DFT results

We ran ωB97M-V//ωB97X-D3(BJ) on the gas-phase dissociative electron attachment e⁻ + TaCl4(NEt2) → TaCl4⁻ + NEt2 (remark: not checked against measurements; a ground state's spin is unsure) and found that its minimum energy thermochemically required for the reaction at 0 K is 1.28 eV.
When dissociative electron attachment to gas-phase GeCl(NH2) yielding Cl⁻ and Ge(NH2) is calculated with ωB97M-V//ωB97X-D3(BJ) (remark: not checked against measurements), the minimum energy thermochemically required for the reaction at 0 K is 0.61 eV.
We ran ωB97M-V//ωB97X-D3(BJ) on dissociative electron attachment to gas-phase IrOBr yielding O⁻ and IrBr (remark: not checked against measurements; unsure, as CCSD(T) disagrees) and found that its minimum energy thermochemically required for the reaction at 0 K is 3.34 eV.
We ran r²SCAN-D4//ωB97X-D3(BJ) on the gas-phase electron–IF6 collision process yielding the IF5⁺ fragment ion, a neutral F atom and 2 free electrons (remark: not checked against measurements) and found that its minimum energy thermochemically required for the reaction at 0 K is 13.78 eV.
We ran PBE0-D3(BJ)//ωB97X-D3(BJ) on the gas-phase dissociative ionization e⁻ + HfCl(OMe) → HfCl⁺ + OCH3 + 2 e⁻ (remark: not checked against measurements; the spin-orbit correction may lower a closed shell slightly too much) and found that its minimum energy thermochemically required for the reaction at 0 K is 12.07 eV.
We ran r²SCAN-D4//ωB97X-D3(BJ) on the gas-phase EI fragmentation pathway IrO2I + e⁻ → IrO2 + I⁺ + 2e⁻ (remark: not checked against measurements; includes a large, rough spin-orbit shift) and found that its minimum energy thermochemically required for the reaction at 0 K is 13.24 eV.
When the H⁻ + SiHF2⁺ ion-pair channel of gas-phase SiH2F2 under electron impact is calculated with CCSD(T)//ωB97X-D3(BJ) (remark: not checked against measurements), the minimum energy thermochemically required for the reaction at 0 K is 11.74 eV.
When the gas-phase dissociative ionization e⁻ + RuCpH(CO) → RuH(CO)⁺ + Cp + 2 e⁻ is calculated with r²SCAN-D4//ωB97X-D3(BJ) (remark: not checked against measurements), the minimum energy thermochemically required for the reaction at 0 K is 11.80 eV.
When dissociative electron attachment to gas-phase SiClBr2 yielding Cl⁻ and SiBr2 is calculated with CCSD(T)//ωB97X-D3(BJ) (remark: not checked against measurements), the minimum energy thermochemically required for the reaction at 0 K is -0.72 eV.
We ran CCSD(T)//ωB97X-D3(BJ) on the gas-phase ion-pair formation e⁻ + MoO2EtCl → MoO2Et⁺ + Cl⁻ + e⁻ (remark: not checked against measurements; some of this molecule's thresholds have a large triples correction) and found that its minimum energy thermochemically required for the reaction at 0 K is 8.95 eV.
When the gas-phase ion-pair formation e⁻ + MoCp2(OH)2 → MoCp2(OH)⁺ + OH⁻ + e⁻ is calculated with r²SCAN-D4//ωB97X-D3(BJ) (remark: not checked against measurements), the minimum energy thermochemically required for the reaction at 0 K is 7.04 eV.
When the gas-phase dissociative electron attachment e⁻ + Ta(vinyl)Cl4 → Ta(vinyl)Cl3 + Cl⁻ is calculated with r²SCAN-D4//ωB97X-D3(BJ) (remark: not checked against measurements), the minimum energy thermochemically required for the reaction at 0 K is 0.25 eV.